Calculated properties

trigonal AlGeSe3 (P-31m) was studied in r2SCAN+rVV10, where its G equals 19 GPa and its E equals 49 GPa.

Within r2SCAN+U, TiV2O4 (Fd-3m) is found to have a G of 68 GPa and an E of 181 GPa.

Within r2SCAN+rVV10, tetragonal Ti5Cu3 (P4/mmm) is found to have a G of 53 GPa and an E of 140 GPa.

hexagonal La2Zn6Ge3 (P-62m) was studied in DFT (r2SCAN), where its G equals 57 GPa and its E equals 139 GPa.

Within DFT (r2SCAN), YZr2N3 (Immm) is found to have a G of 158 GPa and an E of 386 GPa.

Within DFT (r2SCAN), BaPdBi (Pnma) is found to have a G of 21 GPa and an E of 54 GPa.

hexagonal HfRuP was studied in DFT (r2SCAN), where its G equals 100 GPa and its E equals 262 GPa.

orthorhombic ZrTi4N6 (Cmcm) was studied in DFT (r2SCAN), where its G equals 166 GPa and its E equals 413 GPa.

rhombohedral Ta2VC2 (R-3m) was studied in DFT (r2SCAN), where its G equals 172 GPa and its E equals 427 GPa.

monoclinic K2Sb4S7 (C2/c) was studied in r2SCAN+rVV10, where its G equals 12 GPa and its E equals 30 GPa.

L12 PaIr3 was studied in DFT (r2SCAN), where its G equals 138 GPa and its E equals 356 GPa.

Within DFT (r2SCAN), LuAgGe (P-62m) is found to have a G of 60 GPa and an E of 149 GPa.

tetragonal CaTmIn6 (P4/mmm) was studied in DFT (r2SCAN), where its G equals 26 GPa and its E equals 66 GPa.

Nb2B (I4/mcm) was studied in DFT (r2SCAN), where its G equals 157 GPa and its E equals 383 GPa.

triclinic Sc7MoB24O48 (P1) was studied in DFT (r2SCAN), where its G equals 27 GPa and its E equals 68 GPa.

Within DFT (r2SCAN), Zr6O2N (P-31m) is found to have a G of 84 GPa and an E of 217 GPa.